A neutral P vacancy in B2NP in R3m (28-atom cell, from the pure elements) was studied in WC (remark: doubtful: it includes the strain energy of another functional's geometry), where its formation energy E_f equals 2.28 eV.
Vac(Hf)[0] (site 3 of 3) in ordered Hf0.75Zr0.25 in Pmm2, No. 25 (hafnium-rich, 32 atoms/cell) was studied in DFT (r2SCAN), where its formation energy E_f equals 2.47 eV.
Within optB88-vdW, a neutral Se vacancy (site 3 of 4) in TaTi2SnSe8 in P2/m (24-atom cell, from the pure elements) (remark: doubtful: it includes the strain energy of another functional's geometry) is found to have a formation energy E_f of 2.87 eV.
Cu(i)[0] in ordered GaP0.5As0.5 in Cm, No. 8 (biaxial ε_∥ = -0.75% in (11-20) ({110} in cubic indices), 36 atoms/cell, μ_i from the pure elements) was studied in PBEsol+D3 (remark: doubtful: it includes the strain energy of another functional's geometry), where its formation energy E_f equals 2.26 eV.
Within DFT (LDA), O(i)[0] in rhombohedral boron nitride (nitrogen-rich, 50 atoms/cell) (remark: doubtful: it includes the strain energy of another functional's geometry) is found to have a formation energy E_f of 1.22 eV.
Vac(As)[0] (next to 4 Ga) in Ga5AlAs6 in C222, No. 21 (supercell size: 24 atoms, reference: pure elements) was studied in DFT-PBE, where its formation energy E_f equals 3.00 eV.
Within PET-OMat-S (machine-learned potential), a neutral Ge vacancy (site 2 of 7) in Ge7Si5 in P3m1 (48-atom cell, Ge-rich) is found to have a formation energy E_f of 3.17 eV.
Within DFT (r2SCAN), Vac(Ge)[0] (9-fold site) in Ta5Ge3 in Fmmm, No. 69 (tantalum-rich, 32 atoms/cell) (remark: doubtful: it includes the strain energy of another functional's geometry) is found to have a formation energy E_f of 0.82 eV.
Within DFT-PBEsol, Ge(Ti)[0] in HfTi2GeO8 in P2/m, No. 10 (supercell size: 24 atoms, reference: pure elements) (remark: doubtful: it includes the strain energy of another functional's geometry) is found to have a formation energy E_f of 4.34 eV.
Within MACE-MPA-0 (machine-learned potential), Nb(Al)[0] in aluminum niobate (AlNbO4) in Pbcn, No. 60 (supercell size: 48 atoms, reference: pure elements) is found to have a formation energy E_f of 0.76 eV.
Vac(Zr)[0] (site 2 of 2) in ordered ZrSi0.5Ge0.5O4 in C2, No. 5 (supercell size: 24 atoms, reference: pure elements) was studied in SevenNet-0+D3(BJ) (machine-learned potential), where its formation energy E_f equals 16.40 eV.
Within DFT-PBE, Sb(Nb)[0] in niobium iron antimonide half-Heusler (supercell size: 24 atoms, reference: pure elements) is found to have a formation energy E_f of 1.71 eV.
B(i)[0] in ordered In0.2Al0.8 in I4/mmm, No. 139 (indium-rich, 25 atoms/cell) was studied in DFT (LDA) (remark: doubtful: it includes the strain energy of another functional's geometry), where its formation energy E_f equals 0.90 eV.
Within PET-OMat-S (machine-learned potential), a neutral W vacancy (site 1 of 2) in TaW2N3 in P31c (36-atom cell, from the pure elements) is found to have a formation energy E_f of -1.59 eV.
Within DFT-PBEsol, Vac(Si)[0] (site 1 of 2) in ZrSi5N8 in I-4, No. 82 (supercell size: 28 atoms, reference: pure elements) is found to have a formation energy E_f of 7.48 eV.
Vac(Se)[0] (next to 3 Ti) in TiSnSe4 in P-3m1, No. 164 (supercell size: 24 atoms, reference: pure elements) was studied in DFT (LDA) (remark: doubtful: it includes the strain energy of another functional's geometry), where its formation energy E_f equals 2.57 eV.
Within SevenNet-l3i5 (machine-learned potential), Vac(Sc)[0] in ScTaFeCo in P4mm, No. 99 (supercell size: 32 atoms, reference: pure elements) is found to have a formation energy E_f of 2.89 eV.
Within PET-OMAD-S (machine-learned potential), a neutral W vacancy (site 1 of 2) in WMoN2 in P3m1 (32-atom cell, from the pure elements) is found to have a formation energy E_f of -0.11 eV.
Vac(Ge)[0] (site 8 of 9) in ordered Sn0.1Ge0.9 in Cm, No. 8 (tin-rich, 30 atoms/cell) was studied in DFT (LDA), where its formation energy E_f equals 2.56 eV.
A neutral H interstitial in Hf2ZrS5Te in P3m1 (36-atom cell, from the pure elements) was studied in PBE+D3(BJ) (remark: doubtful), where its formation energy E_f equals 0.59 eV.
A neutral N vacancy (next to 6 Sc) in Sc3InN4 in Pm-3m (32-atom cell, from the pure elements) was studied in PET-OMat-S (machine-learned potential), where its formation energy E_f equals 3.91 eV.
Within PET-MAD-S 1.6 (machine-learned potential), C(Si)[0] in MoSiC2 in P-4m2, No. 115 (32-atom supercell, +1% in-plane biaxial strain, (001)-oriented in the ordered crystal's frame, pure-element reservoirs) is found to have a formation energy E_f of 3.55 eV.
Within optB88-vdW, W(i)[0] in WTiMo2Te8 in Cm, No. 8 (supercell size: 24 atoms, reference: pure elements) (remark: doubtful: it includes the strain energy of another functional's geometry) is found to have a formation energy E_f of 1.85 eV.
Vac(Br)[0] in lithium bromide (LiBr) in I4/mmm, No. 139 (in-plane strain: +2% biaxial, plane: (001), cell size: 32 atoms, μ_Br at the Br-rich limit) was studied in DFT (r2SCAN) (remark: doubtful: it includes the strain energy of another functional's geometry), where its formation energy E_f equals 4.63 eV.
Within MACE-MPA-0 (machine-learned potential), Vac(Te)[0] (site 2 of 6) in ordered MoSe0.5Te1.5 in P3m1, No. 156 (supercell size: 36 atoms, reference: pure elements) (remark: doubtful: it includes the strain energy of another functional's geometry) is found to have a formation energy E_f of 2.03 eV.
Within WC, Vac(O)[0] (site 3 of 4) in ordered Mg0.75Zn0.25O in Pm, No. 6 (supercell size: 32 atoms, reference: pure elements) (remark: doubtful: it includes the strain energy of another functional's geometry) is found to have a formation energy E_f of 6.12 eV.
Within DFT (r2SCAN), a neutral Te-on-Zn antisite in Hg2ZnTeS2 in Cm (30-atom cell, from the pure elements) is found to have a formation energy E_f of 3.21 eV.
Within MACE-MPA-0 (machine-learned potential), As(Ga)[0] (site 2 of 6) in Ga6P5As in P3m1, No. 156 (supercell size: 36 atoms, reference: pure elements) is found to have a formation energy E_f of 1.87 eV.
Vac(Li)[0] (site 1 of 2) in Li2TaSbO6 in R3, No. 146 (supercell size: 40 atoms, reference: pure elements) was studied in DFT-PBEsol, where its formation energy E_f equals 5.22 eV.
Vac(Ga)[0] (site 3 of 3) in ordered In0.2Ga0.6Al0.2As in Cm, No. 8 (supercell size: 30 atoms, reference: pure elements) was studied in PBEsol+D3(BJ) (remark: doubtful: it includes the strain energy of another functional's geometry), where its formation energy E_f equals 3.67 eV.
Vac(Ta)[0] in TiTaAlC in P-3m1, No. 164 (supercell size: 32 atoms, reference: pure elements) was studied in SevenNet-l3i5 (machine-learned potential), where its formation energy E_f equals 3.19 eV.
Vac(Cs)[0] in Cs2NaAlCl6 in Fm-3m, No. 225 (supercell size: 30 atoms, reference: pure elements) was studied in DFT-PBEsol, where its formation energy E_f equals 5.46 eV.